First-principles data

| formula | space group | functional | calculated absorption edge offset above Eg [eV] | E_onset (direct absorption, α = 10/μm) [eV] | optical absorption coefficient for vertical transitions at a wavelength of 589 nm [per μm] | ideal PCE at 0.5 μm absorber thickness (direct transitions only) [%] |
|---|---|---|---|---|---|---|
| monoclinic HgAg2SiTeS3 | Cm | r2SCAN+rVV10 shifted to the HSE06 gap | 0.52 | 2.69 | 4.0 | 20.2 |
| tetragonal SnCs2I5Cl | I4mm | r2SCAN+rVV10 shifted to the HSE06 gap | 0.41 | 2.45 | 6.2 | 23.7 |
| rhombohedral In2Zn2S5 | R3m | r2SCAN+rVV10 shifted to the HSE06 gap | 0.08 | 2.32 | 5.6 | 22.2 |
| AgAu2PS4 | I222 | r2SCAN+rVV10 shifted to the HSE06 gap | 0.65 | 3.12 | 0.00 | 10.3 |
| orthorhombic HgMgS2 | Pna2_1 | r2SCAN shifted to the HSE06 gap | 0.03 | 3.30 | 0.00 | 14.4 |
| triclinic AgTeSe | P1 | r2SCAN+rVV10 shifted to the HSE06 gap | 0.16 | 1.57 | 22 | 22.1 |
| monoclinic Ag3As2O8 | P2_1/c | r2SCAN shifted to the HSE06 gap | 0.03 | 1.92 | 36 | 26.2 |
| OsSbSe | P21/c | r2SCAN shifted to the HSE06 gap | 0.14 | 2.09 | 11 | 21.8 |